With LDA, we obtain for CrIn$_2$O$_4$ (space group #227) (remark: not the ground state; doubtful) an electronic DOS in a window of about ±0.4 eV centered on the Fermi energy of 0.477 states/eV per atom. Calculations on As$_8$Te$_9$ (space group #166) with LDA yield an electronic DOS in a window of about ±0.4 eV centered on the Fermi energy of 0.208 states/eV per atom.